| Compound | Symmetry | System | Method | Remark | Result |
|---|---|---|---|---|---|
| insertion channel of the gas-phase SiCl2 + SiH2I2 reaction leading to SiHCl2SiHI2 | - | - | ωB97X-D3(BJ) | - | ΔS_r(T = 298 K, P = 1 bar) -167.5 J/(mol K); change in zero-point energy on reaction 6.0 kJ/mol |
| Al(hfac)(CH3)2 adsorbed on Cu(111) | - | hfac: hexafluoroacetylacetonate | optB88-vdW//rev-vdW-DF2 | the same calculation in rev-vdW-DF2 missed its lab check on binding energies | G_ads (harmonic), 10 Pa, 200 °C 0.53 eV; G_ads (harmonic), 10 Pa, 300 °C 0.80 eV; G_ads (harmonic), 10 Pa, 400 °C 1.07 eV |
| silicon | - | Br_i migration, path: the lowest for long-range travel, charge +1 | PBEsol | a change of spin could lower the barrier; a rival form or path lies close; the same calculation in r2SCAN missed its lab check | ΔV_m (> 0 if the migration barrier rises under compression) 2.7 Å3; rate of change of the diffusion barrier with equibiaxial tensile strain in the (001) plane, lowest value over orientations -67 meV/%; rate of change of the diffusion barrier with equibiaxial tensile strain in the (001) plane, highest value over orientations 78 meV/%; (∂E_m/∂ε)_min over orientations, uniaxial stress along [110], tension positive -31 meV/%; maximum strain derivative of the migration barrier over orientations, uniaxial stress along [110] (tensile strain positive) 67 meV/% |
| β-Si3N4 | P63/m | interstitial Al | r²SCAN with HSE06 band edges | a lower state may be missing; a charge may not be stable; an unsure finite-size correction; the carriers may be the host's own; the host's gap may be too narrow | (3-/4-) transition level above the valence band 5.48 eV; (3-/4-) transition level below the conduction band 0.29 eV; (4-/5-) transition level above the valence band 5.55 eV; (4-/5-) transition level below the conduction band 0.21 eV |
| gaseous CoCl2(SMe2) | - | - | ωB97M(2)//PBE0-D3(BJ) | - | E_BS(M_S = 1/2) − E(S = 3/2) 47.9 kJ/mol |
| O_i near the a-Al2O3/a-InGa3Zn2O8 interface | - | depth of 1.6 Å in amorphous InGa3Zn2O8 from interface 2, 1 O neighbor(s) in charge state +2, 2 Ga and 1 Zn neighbor(s) in charge state -2 | HISS | one site in one model; a metastable level in HSE06; the glass itself may hold the carrier; includes a wider rearrangement of the stack; the same calculation in HSE06 missed its lab check | thermodynamic transition level ε(0/-1) relative to the valence band maximum of amorphous InGa3Zn2O8 2.94 eV |
| transformation of Nb(O)(OH)2(ONb(O)(OH)2) into Nb(O)(OH)3 and Nb(O)(OH)2(OOH) by reaction with H2O2 under aqueous conditions | - | purely implicit solvation in pure water, undissociated molecules at 1 M | r²SCAN-D4/SMD//B3LYP-D4 | checked against only a few measurements | G(products) − G(reactants) at 25 °C 11.1 kJ/mol |
| NH3/θ-TaN(0001), bare Ta termination | - | molecular adsorption, coverage 1.12 nm⁻² | rev-vdW-DF2 | the surface is metastable, as it has a lower form | shortest adsorbate–surface N–Ta distance 2.29 Å |
| gaseous B(OEt) | - | name: ethoxoboron | binary-encounter-Bethe (BEB) theory on Hartree-Fock orbitals with an ωB97M-V threshold | not checked against measurements | total EI cross section (10 eV) 0.159 Å²; total EI cross section (12 eV) 0.540 Å²; total EI cross section (15 eV) 1.14 Å²; total EI cross section (20 eV) 2.69 Å²; total EI cross section (30 eV) 5.32 Å²; total EI cross section (50 eV) 7.65 Å² |
| MoCl2⁺ + OH⁻ channel in the electron-impact ion-pair dissociation of gas-phase MoCl2(OH) | - | - | PBE0-D3(BJ)//ωB97X-D3(BJ) | not checked against measurements | thermodynamic energy threshold E_thr at 0 K 11.24 eV |
| aluminum nitride | - | Cl-for-N substitution, charge 0, atom: Al with 4 N at 1.89 to 2.06 Å, 1 Cl at 2.12 Å and 3 Al at 2.58 Å, 2.1 Å from the defect | HSE06 ΔSCF on r²SCAN geometries | such values missed their lab check, which had only other elements | Al 2p BE shift vs. pristine crystal 0.07 eV |
| B-Ta2O5 | C2/c | interstitial Mo | DD-RSH-CAM | a lower state may be missing; less sure for a partly filled d or f shell; this method missed its lab check | (5+/4+) transition level above the valence band 2.66 eV; (5+/4+) transition level below the conduction band 3.00 eV; (4+/3+) transition level above the valence band 3.12 eV; (4+/3+) transition level below the conduction band 2.53 eV |
| NiAl3 | Pnma, orthorhombic | Al vacancy | RPBE + transition-state theory with r²SCAN vibrations | the same calculation in r2SCAN missed its lab check on diffusion in compounds | log10 D_d ∥ b (defect diffusivity in cm²/s, T = 300 °C) -6.6 |
| neutral Kr atom interacting with a neutral Mo atom in vacuum | - | lowest electronic state identified | scalar-relativistic r²SCAN | - | E_HOMO at R = 2.2 Å -3.10 eV; E_HOMO at R = 2.4 Å -3.40 eV; E_HOMO at R = 2.6 Å -3.70 eV; E_HOMO at R = 2.8 Å -3.98 eV; E_HOMO at R = 3 Å -4.22 eV; E_HOMO at R = 3.25 Å -4.45 eV |
| Sc2Ir5SiB2 | P4/mbm | r2SCAN structure | LAK + Boltzmann transport with a constant mean free path | the same calculation in r2SCAN missed its lab check; so anisotropic that a polycrystal's value can lie far from the mean | Hall carrier density at 295 K from the absolute value of the average Hall coefficient 1.00 ×10²² cm⁻³; Hall mobility μ_H at 295 K per nanometer of mean free path 2.71 cm2/V·s |
| gas-phase dissociation CF3COOH⁺ → CF3CO2⁺ (as loosely held pieces) + H | - | parent molecule: trifluoroacetic acid | ωB97M-V//ωB97X-D3(BJ) | not checked against measurements | dissociation energy (T = 0 K) 0.87 eV |
| neutral Li atom interacting with a neutral Hf atom in vacuum | - | lowest electronic state found, positive when Hf carries the partial positive charge | scalar-relativistic r²SCAN | - | net electric dipole at a pair distance of 0.9 Å 2.12 D; net electric dipole at a pair distance of 1 Å 1.94 D; net electric dipole at a pair distance of 1.1 Å 1.64 D; net electric dipole at a pair distance of 1.2 Å 1.25 D; net electric dipole at a pair distance of 1.3 Å 0.83 D; net electric dipole at a pair distance of 1.4 Å 0.41 D |
| amorphous In-Ga-Zn oxide (In:Ga:Zn = 3:1:1) | - | O atom (bonded to 3 In; 3.43 Å from the defect) at interstitial H (charge -1; as a hydroxyl; nearest metals In at 2.5 Å, In at 2.6 Å, In at 2.7 Å, Zn at 2.8 Å and In at 2.8 Å) | r2SCAN | such values missed their lab check; a learned potential made the glass; metals trap two of the electrons, and in HSE06 such forms are almost never as stable as charge +1; includes a lasting rearrangement of the glass | C_Q(¹⁷O) 5.02 MHz; electric field gradient asymmetry parameter 0.30 |
| hydroxylated α-cristobalite SiO2(101) with 4.9 single silanols per nm² | - | reaction O-H* + SiMe3(NMe2) + NH3 → O-SiMe3* + HNMe2 + NH3 (first ligand exchange), in-plane supercell area 1.63 nm² | HSE06-D3(BJ)//r²SCAN+rVV10 | r2SCAN+rVV10 missed its lab check on barriers; the saddle covers only part of the step | barrier height referenced to the adsorbed state 0.96 eV; transition-state energy relative to the separated reactants -0.70 eV; reverse barrier height with respect to the products in their adsorbed state 1.59 eV; ΔE‡_overall, largest rise from any state to a subsequent one, desorption step included 1.30 eV |
| (111)-oriented CaF2 surface | - | ligand transfer F* + AlCl(CH3)2 → Cl* + AlF(CH3)2, which hands Cl to a top Ca atom (originally bonded to 7 F), 1.52 nm² slab cell | rev-vdW-DF2//r²SCAN+rVV10 | not checked against measurements | binding energy of the reactant on the surface before reaction (negative if bound) -1.50 eV; net reaction energy including product desorption, relative to the separated reactants -0.35 eV; reaction energy before product desorption, relative to the separated reactants -1.93 eV; product desorption energy 1.58 eV |
| gas-phase reaction Cr(CO)6 → Cr(CO)5 + CO | - | - | CCSD(T)//PBE0-D3(BJ) | - | bond dissociation enthalpy (BDE) at 298 K 177.6 kJ/mol |
| hydroxylated α-Al2O3(0001), with 15.3 bridging OH per nm² | - | band of the O-H stretch of hydrogen-bonded OH bonded to two Al and Hf (2 modes per cell) at the reacting site before the step O-H* + O-HfCl3* → (O)2HfCl2* + HCl (earlier: HfCl4 binds at O-H and loses Cl as HCl), 1.4 nm² cell | r²SCAN+rVV10 | not checked against measurements | infrared intensity per cell for polarization perpendicular to the surface 8.7 km/mol |
| amorphous indium-zinc oxide (5:1 In:Zn) | - | In atom (bonded to 5 O; 3.98 Å from the defect) at interstitial H (charge -1; as H on metal; nearest metals In at 1.9 Å, In at 1.9 Å, Zn at 2.8 Å, Zn at 2.9 Å and In at 3.1 Å) | LAK on r²SCAN geometries | such values missed their lab check, which had only other elements; a learned potential made the glass; usually not the lowest form at this charge; includes a lasting rearrangement of the glass | quadrupole coupling constant C_Q of ¹¹⁵In 186 MHz |
| H adatom on Co/Si-terminated CoSi(100) at an initial Si adatom coverage of 15.4 nm⁻² | - | slab cell with a surface area of 1.17 nm² | rev-vdW-DF2 | this method missed its lab check on clean surfaces; the surface itself rearranges; the layer rearranges into a higher form than its reference, and a lower one may exist | formation energy referenced to gas-phase H2 -0.42 eV; coverage-induced change in adsorption energy from the clean surface (positive if weaker) -0.20 eV |
| tBuCOOH adsorbed on TiN(111), with a full layer of O in the places of the next N, and H on one O in three | - | molecular adsorption, coverage 1.08 nm⁻² | rev-vdW-DF2 | not checked against measurements; an idealized termination | energy of adsorption, negative when adsorption is favorable -1.03 eV |
| the gas-phase dissociative ionization e⁻ + CMe4 → tBu + CH3⁺ + 2 e⁻ | - | parent molecule: neopentane | ωB97M-V//ωB97X-D3(BJ) | - | thermodynamic energy threshold E_thr at 0 K 13.40 eV |
| HZO | Pc, monoclinic | H at an interstitial site paired with a F-for-O substitution, polar orthorhombic phase, Hf and Zr in alternate (001) planes, charge +1, spin 1/2, on the O site with 1 Hf and 2 Zr at a mean 2.11 Å, about C1 symmetry, nucleus: Zr with 6 O at 2.10 to 2.40 Å and 1 F at 2.20 Å, with the most spin | r²SCAN on HSE06 geometries | not checked against measurements; this charge is never the stable one | quadrupolar coupling constant of ⁹¹Zr 20.1 MHz |
| amorphous InGaZnO_x (In/Ga/Zn molar ratio 2/1/2) | - | O atom (bonded to 1 In, 1 Ga and 1 Zn; 2.64 Å from the defect) at interstitial H (charge -1; as a hydroxyl; nearest metals Zn at 2.4 Å, Zn at 2.4 Å, Zn at 2.6 Å, In at 2.9 Å and In at 3.0 Å) | r2SCAN | such values missed their lab check; a learned potential made the glass; it may ionize in a larger cell; metals trap two of the electrons, and in HSE06 such forms are almost never as stable as charge +1; includes a lasting rearrangement of the glass | C_Q(¹⁷O) 4.71 MHz; electric field gradient asymmetry parameter 0.41 |
| clean In0.5Ga0.5P(110) | - | reaction AsH3(g) → AsH2* + H* (dissociative adsorption; AsH2 goes to the Ga atom and H to the P atom) at two bonded surface atoms (bare Ga and bare P), 1.36 nm² cell | r²SCAN+rVV10 | one random arrangement of the alloy | length of the newly formed As-Ga bond in the product 2.44 Å; length of the newly formed H-P bond in the product 1.42 Å |
| gas-phase dissociative ionization e⁻ + AlMe(OEt) → AlMe + OEt⁺ (rearranged) + 2 e⁻ | - | - | PBE0-D3(BJ)//ωB97X-D3(BJ) | not checked against measurements | thermodynamic energy threshold E_thr at 0 K 9.69 eV |
| SiCl4 on bare beta-Ga2O3(010) | - | coverage 0.73 per nm², reacted: split into SiCl2 (on O) and 2 × Cl (on Ga), 2 Si-Cl bonds opened | r²SCAN+rVV10 | not checked against measurements; the surface is metastable, as it has a lower form; other products may be lower | reactive adsorption energy from the gas (negative if exothermic) -5.22 eV |
| the gas-phase dissociation ZrFCl2⁺ → ZrFCl⁺ + Cl | - | - | ωB97M-V//ωB97X-D3(BJ) | not checked against measurements | dissociation energy (T = 0 K) 4.59 eV |